Simulation summary

DFT (r2SCAN) run on ZnO (P63mc) with Ti on 2.08% of the Zn sites (8.8×10²⁰ cm⁻³), periodic array of neutral dopants, at the undoped r2SCAN lattice, no spin-orbit coupling (remark: the same calculation in HSE06 missed its lab check) finished: electron optical mass = 0.539 m_0, bare free-carrier plasmon energy = 2.12 eV
ωB97M-V//r²SCAN+rVV10 run on amorphous SiO₂ with 4.1 OH/nm², reaction [C4H11O2Si]* + Ru(tmm)(CO)3 → [C4H11O2Si]Ru(tmm)(CO)2* + CO (Ru(tmm)(CO)3 = tricarbonyl(trimethylenemethane)ruthenium) at a full inhibitor layer of butyltrihydroxysilane (bound by Si(nBu)(OH)3 + H* → SiC4H11O2* + H2O; 2.8 per nm²), 1.45 nm² cell (remark: not checked against measurements; an unconfirmed saddle; one patch of a glass that a learned potential made; the slab has a lower form) finished: E_TS relative to the separated reactants = 0.84 eV, E_a from the adsorbed state = 1.60 eV